Within r²SCAN, an O atom (bonded to 1 In, 1 Ga and 2 Zn; 2.87 Å from the defect) at an O vacancy holding one H (charge +1; as H on metal; the missing O was bonded to 2 Ga and 2 Zn; nearest metals Zn at 1.6 Å, Zn at 2.2 Å, Ga at 2.3 Å, Ga at 2.6 Å and Ga at 3.5 Å) in a-InGaZnO4 (cooling rate 3 K/ps) (remark: such values missed their lab check; a learned potential made the glass) is found to have an oxygen-17 quadrupolar coupling C_Q of -2.94 MHz and an EFG asymmetry parameter η of 0.22.